Calculated properties

- Pb3Se2Te (C2/c), (010) surface, 6.6 Å film: AM05 work function φ 4.33 eV
- monoclinic Ge4STeSe2 (Pm, No. 6): PBEsol reciprocal of the direction-averaged inverse hole effective mass 0.699 m₀